1. Tl₂PaSb₂S₆ in C2/m, monoclinic: r2SCAN+rVV10 net magnetization 0.1 μ_B/atom